Calculated properties

[DFT (PBEsol)] Ga4In3PAs6 (No. 1), neutral gallium vacancy (site 4 of 4), 28-atom simulation cell, with respect to the elemental phases: E_form = 3.08 eV